Computed values

compound  space group  case  theory  remark  result
BiRbTl2I6  Fm-3m  cell parameters taken from Cs2RbBiI6  SevenNet-0 (machine-learned potential)  without LO-TO splitting  top zone-centre optical mode 129 cm^-1
Nb2TaTiN4  P3m1  biaxially strained by +3% in the (0001) plane  PBEsol  -  computed energy band gap 0.0 eV
Sc6InB2Sb  P4/mmm  -  PBE  doubtful: it includes the strain energy of another functional's geometry  ΔEf -0.6 eV atom⁻¹
Pb2ZrTaO6  P4/mmm  -  r2SCAN+rVV10  -  electronic density of states near the Fermi level (within about 0.2 eV) 0.390 states/eV per atom
AuTe2Cl  Cmcm  under 1.5 GPa pressure  PBE  doubtful  electronic density of states near the Fermi level (within about 0.2 eV) 0.094 states/eV per atom
ordered Cd0.5Zn0.5SnSb2  I-4  -  MACE-MPA-0 (machine-learned potential)  -  incompressibility 42 GPa
WZrHf2C4  C2/m  -  PBE  -  atomic volume 12 Å³ per atom
SnZnO3  C2/m  -  r2SCAN  -  atomic volume 12 Å³ per atom
ordered SrHf0.5Ti0.5O3  P4/mmm  -  PBE  -  atomic volume 13 Å³ per atom
ordered Hf0.5Zr0.5GeO4  C2/m  +1% uniaxial strain parallel to [010]  MACE-MPA-0 (machine-learned potential)  -  atomic volume 11 Å³ per atom
PtNbSe2Te2  P2/m  cell parameters taken from VPtSe2Te2  PBE  -  electronic density of states near the Fermi level (within about 0.2 eV) 0.591 states/eV per atom
NbBiLi2O6  Amm2  -1.5% uniaxial strain parallel to [010]  LAK  -  computed minimum direct band gap 0.806 eV
Sn2CGe  P-4m2  at 6 GPa  r2SCAN  -  atomic volume 21 Å³ per atom
ReSSe  R3m  -  PBE+D3(BJ)  -  electronic density of states near the Fermi level (within about 0.2 eV) 0.690 states/eV per atom; avg. Fermi velocity vF 3.519 10⁵ m/s; Hill shear modulus 32.78 GPa; Hill-averaged Young's modulus 82.31 GPa; elastic stiffness coefficient c11 148.6 GPa; elastic stiffness coefficient c12 9.44 GPa
Ga2Mo3Ta3C4  P3m1  -  PBEsol  -  ΔEf -0.4 eV atom⁻¹
Sb2TaMoO8  I-4  -  SevenNet-l3i5 (machine-learned potential)  -  lowest optical phonon frequency at Γ (imaginary shown as negative) -112.4 cm^-1
ordered Sn0.1Si0.9  I-4  -  GFN1-xTB (tight binding)  -  polycrystalline transverse sound velocity 3.998 km s⁻¹; elastic-constant Debye temperature TD 468.6 K
ordered Mg0.5Zn0.5H2O2  P2/m  biaxially strained by -1.2% in the (100) plane  PBE+D4  -  energy difference ΔE with respect to the unstrained lattice 1.447 meV atom⁻¹; average in-plane normal stress (+ tensile, − compressive) -2.463 GPa
Ag2Fe2B2O7  Cc  -  PBE+U  -  total magnetic moment per atom 0.0 Bohr magnetons per atom
SnZnCdO4  Pmma  -  r2SCAN  -  incompressibility 153 GPa
SnSi2Ge3  P3m1  -  PET-MAD-S 1.6 (machine-learned potential)  -  elastic stiffness coefficient c44 32.65 GPa; Poisson's ratio (Voigt–Reuss–Hill average) 0.267; calculated Vickers hardness (empirical relation) 5.568 GPa; vL (polycrystal) 5.029 km s⁻¹; polycrystalline transverse sound velocity 2.837 km s⁻¹; elastic-constant Debye temperature TD 327.0 K
WMoS4  P-6m2  at 1.5 GPa  GFN1-xTB (tight binding)  without LO-TO splitting  top zone-centre optical mode 450 cm^-1
CrMoW2C4  Pmm2  biaxially strained by -1.5% in the (001) plane  PBEsol  -  computed energy band gap 0.0 eV
NaFeSn2O6  C2/c  -0.8% biaxial strain in the (001) plane  optB88-vdW  not the ground state  total magnetic moment per atom 0.5 Bohr magnetons per atom